Simulation summary

Formula & Space group & Theory & Remark & Energy of mixing from TaNbVN3 and TaNbVC3 in the P-6 structure [meV/atom] \\
\hline
CN$_2$NbTaV & #6 & DFT (PBE) & doubtful: it includes the strain energy of another functional's geometry & -27.26 \\